{"formula": "single Ru atom adsorbed at the B step edge (triangular microfacet) of Au(111)", "xc": "transition-state theory on RPBE with r2SCAN+rVV10's prefactor", "remark": "the same calculation in r2SCAN+rVV10 missed its lab check on barriers; a lower site may have been missed; the adatom is metastable, as it's lower once it enters or rearranges the surface", "hop frequency per pathway along the bottom of the step at 25 °C [s⁻¹]": 7200, "hop frequency per pathway along the bottom of the step at 100 °C [s⁻¹]": 380000, "hop frequency per pathway along the bottom of the step at 250 °C [s⁻¹]": 3.5e+07, "hop frequency per pathway along the bottom of the step at 400 °C [s⁻¹]": 4.3e+08}
{"formula": "monoclinic HfO2", "sg": "P21/c", "case": "Ti on Hf's site next to interstitial N, net spin 0 μB at charge -1 and 1 μB at charge -2, in a metastable form at charge -2", "xc": "DD-r2SCAN", "remark": "one charge is never the lowest (negative U)", "ε(-1/-2) − E_v [eV]": 4.53, "E_c − ε(-1/-2) [eV]": 2.05}
{"formula": "amorphous Si4O5N2", "case": "reaction Si-N + HCl → Si-Cl + H-N of one molecule with one Si-N bond, at one 1.75 Å bond picked for a low transition state, with the attacked Si bonded to 2 O and 2 N, and the leaving N to 3 Si at angles of 115° and 129° to the bond", "xc": "r2SCAN on r2SCAN+rVV10 geometries", "remark": "barely checked against measurements; a learned potential made the glass; probably about 0.2 eV too low, to judge by coupled cluster on molecules; the attacked bond doesn't fully break", "ΔE‡ (relative to the separated gas molecule and glass) [eV]": 0.33, "energy barrier relative to the most stable pre-reaction complex at the bond [eV]": 0.54}
{"formula": "α-Al2O3", "sg": "R-3c", "case": "C on O's site next to Cl on O's site, in its lowest form at each charge", "xc": "DD-r2SCAN", "remark": "the supercell may bias an open shell's anisotropy; not checked against measurements", "algebraically smallest eigenvalue of P_ij, the elastic dipole tensor, in the 0 charge state (positive if the crystal expands) [eV]": 21.5, "middle principal value of the elastic dipole tensor P_ij at q = 0 (positive = expands the crystal) [eV]": 30.7, "maximum eigenvalue of the elastic dipole tensor P_ij for q = 0 (positive = expansive) [eV]": 37.8}
{"formula": "amorphous In-Ga-Zn oxide (In:Ga:Zn = 5:1:6)", "case": "O atom (bonded to 2 In and 2 Zn; 3.17 Å from the defect) at an O vacancy holding one H (charge -1; as H on metal; the missing O was bonded to 2 In and 2 Zn; nearest metals Zn at 2.0 Å, In at 2.0 Å, Zn at 2.2 Å, In at 2.4 Å and Zn at 3.1 Å)", "xc": "r2SCAN", "remark": "not checked against measurements; a learned potential made the glass; it may ionize in a larger cell; metals trap two of the electrons, and in HSE06 such forms are almost never as stable as charge +1; without the cell's charged background, about 0.2 eV higher per unit of positive charge; with the core hole its sign may differ", "O 1s XPS binding energy shift (initial-state approximation) referenced to the mean of all O sites in the defect-free film [eV]": -0.09, "O 1s binding energy shift in the initial-state approximation, relative to the same atom without the defect [eV]": 0.09}
{"formula": "F interstitial in amorphous Ga-Zn-O (Ga:Zn = 2:1)", "case": "at a site where it rests at charge -1 as a fluoride ion, with F bonded to Ga at 1.84 Å, Fermi level at the conduction band minimum, against ½F2", "xc": "HISS", "remark": "a learned potential made the glass; not checked against measurements; one site in one model", "E^f (q = -1) [eV]": -3.82}
{"formula": "a Si vacancy with added H near the interface of SiO2 on 4H-SiC(11-20)", "case": "2.3 Å into the 4H-SiC from interface 1", "xc": "HSE06", "remark": "one site in one model; not checked against measurements", "E_b (positive = bound) vs. H_i at 6.8 Å depth in 4H-SiC, E_F = E_CBM of 4H-SiC [eV]": 3.20}
{"formula": "(101) face of α-cristobalite (SiO2) bearing 4.9 single silanols (≡Si–OH) per square nanometre", "case": "reaction O-H* + SiMe2Cl2 → O-SiMe2Cl* + HCl (first ligand exchange), 1.63 nm² surface cell", "xc": "r2SCAN+rVV10", "newly formed Si–O bond distance in the final state [Å]": 1.64}
{"formula": "bare θ-TaN(0001), Ta termination", "case": "ordered monolayer of the thiol C10H5F17S (R-SH → RS* + ½ H2, R = 1H,1H,2H,2H-perfluorodecyl), areal density 3.84 nm⁻², 2-molecule supercell", "xc": "r2SCAN+rVV10 on rev-vdW-DF2 geometries", "remark": "this kind of calculation missed its lab check; such changes were mostly too negative", "overlayer-induced change in work function ΔW [eV]": -0.27}
{"formula": "amorphous In-Ga-Zn oxide (In:Ga:Zn = 3:1:1)", "case": "O atom (bonded to 2 In and 1 Ga; to 2 In and 2 Ga without the defect; 3.26 Å from the defect) at an O vacancy (charge 0; the missing O was bonded to 2 In and 2 Zn; nearest metals In at 1.6 Å, In at 1.8 Å, Zn at 2.3 Å, Zn at 2.5 Å and Zn at 3.2 Å)", "xc": "r2SCAN", "remark": "such values missed their lab check; a learned potential made the glass; includes a lasting rearrangement of the glass", "¹⁷O quadrupole coupling constant (C_Q) [MHz]": 2.99, "EFG asymmetry parameter η": 0.83}
{"formula": "Al(C2H5)3Cl + RuCl3 → Al(C2H5)2Cl + Ru(C2H5)Cl3 reaction with all species adsorbed on Al/Ru-terminated RuAl(110)", "xc": "harmonic transition-state theory on RPBE//rev-vdW-DF2", "remark": "the barrier may be far too high, as the path may not begin at the reactant's lowest pose; no saddle, as the path falls straight to the products", "base-10 logarithm of the per-site reverse rate constant in s⁻¹ at 300 °C and unit coverages": -2.0}
{"formula": "gas-phase ion-pair formation e⁻ + In(NH2)(NHtBu)2 → In(NHtBu)2⁺ + NH2⁻ + e⁻", "xc": "PBE0-D3(BJ)//ωB97X-D3(BJ)", "remark": "not checked against measurements", "thermochemical onset at 0 K [eV]": 8.27}